DFT results

Ta3NbCo12 (P-6m2) by PBEsol+DMFT -> largest paramagnetic-state d-shell local moment at long times 0.222 μB
TaPd2 (Immm), (010) facet, film thickness 5.8 Å by HISS -> density of states within about 0.2 eV of the Fermi energy 0.500 states/eV per atom
SrNiSi2, (11-20) film, ca. 10 Å thick, in the ordered crystal's own setting by HSEsol -> E_vac − E_F 3.50 eV
CoNi3Cu3 (Imm2) by DFT (r2SCAN) -> magnetization M 0.46 Bohr magnetons per atom
ZrS2Br2, neutral S_Br in a sheet, periodic cell with 30 atoms by HISS (remark: doubtful) -> electron affinity χ 5.67 eV
La3ZnN (R-3c) by SevenNet-l3i5 (machine-learned potential) (remark: without LO-TO splitting) -> highest optical phonon frequency at Γ 326 cm⁻¹
AlB2-type YSi2, Cu_Si, on 1 of 16 sublattice sites by DFT-PBEsol -> density of states within about 0.4 eV of the Fermi energy 0.459 states/eV per atom
kesterite-type Cu2ZnGeS4, Se_Cu (site 2 of 2), on 1 of 8 sublattice sites by DFT-PBEsol (remark: doubtful: the cells may differ in a second way, such as a distortion that only some of them made, so their differences needn't come from the stated change) -> substitution energy 2.69 eV